Calculated properties

r²SCAN run on BaRaPo2 (R-3m) finished: magnetization M = 0.00 μB/atom
HSE06 run on Zn2SrAs2 (P-3m1) finished: magnetization M = 0.00 μB/atom
r²SCAN+rVV10 run on 3R-Lu2CCl2 finished: magnetization M = 0.00 μB/atom
r²SCAN run on NiCs2As2 (Pmma) finished: magnetization M = 0.00 μB/atom